crystal & space group & system & theory & result \\
\hline
InAl2GaBAs5 & Cm & +3% biaxial strain in the (001) plane & HSE & calculated VBM–CBM gap 1.23 eV \\
MoW$_{4}$Nb & C2/m & under uniaxial strain of +1.5% in the [010] direction & vdW-DF2 & cell volume per atom 17.4 Å³ per atom \\